First-principles data

According to DFT-r2SCAN, orthorhombic AlMo3N5 (C2221, #20) has a density of 7.05 g/cm³, an energy above competing phases of 47 meV/atom, a cohesive energy of 5.69 eV/atom and a states at Fermi level of 0.07 per eV per atom.
At the DFT-r2SCAN level, rutile-type RuO2 shows a shear modulus of 109.1 GPa and a Young's modulus of 288 GPa.